The (100) surface of InScO3 (C2/m) (11.5 Å film) was studied in BLYP (remark: doubtful: it includes the strain energy of another functional's geometry), where its surface energy equals 0.51 J/m2. cubic TiMoRe₂ (No. 225) was studied in DFT-PBE, where its N(E) within ~0.2 eV of EF equals 0.398 states/eV per atom and its mean Fermi speed equals 4.083 10⁵ m/s. A (100) slab of o-HfO₂ (No. 29) (5.2 Å thick film) was studied in DFT-PBE (remark: doubtful: it includes the strain energy of another functional's geometry), where its surface energy equals 1.19 J/m2. Within WC, a (101̄0) slab of hexagonal AuScO₂ (No. 194) (11.2 Å thick film) is found to have an ionisation energy of 5.26 eV. A two-dimensional structure of monoclinic Hf₂TiSe₆ (No. 12) (2 monolayers) was studied in r²SCAN+D3(BJ), where its electron affinity χ equals 5.36 eV. Within DFT-PBEsol, a neutral Al_P center in monoclinic InAl₃PAs₃ (No. 6) (32-site supercell) (remark: doubtful: the moment doesn't fit the electron count, so bands are partly filled on this k-mesh) is found to have a net magnetic moment of the simulation cell (spin only) of 1.879 μB and a maximum local spin moment of 0.134 μB. A (110) slab of cubic TlBi (No. 216) (4.8 Å thick film) was studied in DFT-r2SCAN, where its average distance from each atom to its closest neighbor equals 2.958 Å, its z_max − z_min of the slab's atomic positions equals 3.129 Å and its minimum nearest-neighbour distance equals 2.958 Å. A (100) slab of tetragonal Mg₃F₂Br₄ (No. 139) (11.6 Å thick film) was studied in WC (remark: doubtful: it includes the strain energy of another functional's geometry), where its surface energy equals 0.18 J/m2. A neutral V_Te center (site 4 of 6) in a sheet of Bi₂InSbTe₆ (20-site supercell) was studied in DFT-PBEsol, where its vertical distance between the top and bottom atoms equals 7.365 Å, its average outward breathing displacement of the defect's nearest neighbours equals -0.120 Å and its maximum atomic displacement in the host lattice equals 0.369 Å. monoclinic SrPbS₂O₆ (No. 6) was studied in DFT-PBE, where its electron band mass equals 1.16 m_e. monoclinic NaLiTaNbO₆ (No. 5) was studied in optB88-vdW, where its ΔEf equals -2.85 eV per atom. A (100) slab of tetragonal NaZnAs (No. 129) (10.3 Å thick film) was studied in PBE+D3(BJ) (remark: doubtful: it includes the strain energy of another functional's geometry), where its surface energy equals 0.76 J/m2. Within DFT-PBEsol, chalcopyrite AgGaSe₂ (remark: doubtful: the gap is so narrow that the bands may be inverted) is found to have a hole effective mass (harmonic mean over directions) of 0.085 m_e. MoRu (P-6m2) (under +1.6% of biaxial strain in the (0001) plane) was studied in DFT-PBEsol, where its a-axis lattice constant equals 2.783 Å and its lattice parameter c equals 4.358 Å. A neutral V_Li center (6-fold site) in hexagonal Li₃N (No. 191) (32-site supercell) was studied in DFT-PBEsol, where its average outward breathing displacement of the defect's nearest neighbours equals -0.209 Å and its maximum atomic displacement in the host lattice equals 0.534 Å. monoclinic In₂Ga₃AlSb₄As₂ (No. 8) was studied in vdW-DF (remark: doubtful: it includes the strain energy of another functional's geometry), where its ΔEf equals -0.14 eV per atom. A neutral V_S center (next to 3 Ta) in hexagonal TaWS₄ (No. 187) (24-site supercell) was studied in DFT (LDA), where its N(E) within ~0.4 eV of EF equals 0.253 states/eV per atom. Within PBE+D3(BJ), trigonal In₃GaSe₂S₂ (No. 156) is found to have an a-axis lattice constant of 3.881 Å and a lattice parameter c of 16.33 Å. monoclinic In₂GaSb₃ (No. 6) was studied in DFT-PBE, where its a-axis lattice constant equals 7.967 Å, its cell length b equals 4.591 Å, its lattice parameter c equals 11.25 Å and its ∠(a, c) of the conventional cell equals 90.08 deg. A neutral V_O center (site 3 of 3) in orthorhombic Nb₂O₅ (No. 55) (28-site supercell) was studied in optB88-vdW, where its calculated largest energy gap near the Fermi level equals 2.696 eV and its calculated E_LUMO − E_HOMO equals 0.000 eV. In experiments on undoped Nb2O5 (phase not stated), the band gap is 3.48 eV. A (100) slab of tetragonal Co₂NiSi₆ (No. 139) (7.6 Å thick film) was studied in DFT-PBE, where its N(E) within ~0.2 eV of EF equals 0.521 states/eV per atom. A (100) slab of tetragonal ZrO₂ (9.0 Å thick film) was studied in DFT-PBE (remark: doubtful: it includes the strain energy of another functional's geometry), where its surface energy equals 1.38 J/m2. In experiments on ZrO2 (tetragonal, P42/nmc), the mean surface energy is 0.9 J/m² (nanostructure, surface enthalpy, nanocrystalline samples, area from XRD crystallite size, oxide melt solution calorimetry). Within DFT-PBE, a neutral H interstitial in Hf3NbO8 (Pmm2) (24-atom cell) (remark: doubtful) is found to have a N(E) within ~0.4 eV of EF of 0.173 states/eV per atom. orthorhombic Ta₂VC₃ (No. 71) was studied in DFT-r2SCAN, where its lowest q = 0 optical phonon frequency ν_opt (minus sign if imaginary) equals 131.6 cm^-1.